{"formula": "RhH(PF3)4 + HCl → RhCl(PF3)4 + H2 protolysis transition state in the gas phase", "case": "singlet path", "xc": "ωB97X-D3(BJ)", "H-H distance (forming bond) [Å]": 0.94, "H-H Mayer bond order (forming bond)": 0.46}
{"formula": "the transition state of the gas-phase protolysis SiH(CH3)3 + PH3 → CH3Si(CH3)2PH2 + H2", "case": "singlet path", "xc": "ωB97X-D3(BJ)", "H-H distance (forming bond) [Å]": 1.26, "H-H Mayer bond order (forming bond)": 0.24}